Within RPBE, Ni substituting for Al at the Σ3 (111)[1-10] symmetric tilt grain boundary in CsCl-type NiAl (one antisite atom per 0.57 nm²) (remark: not checked against measurements) is found to have a segregation energy from a substitutional site in bulk NiAl (negative if bound) (most stable site) of -0.04 eV.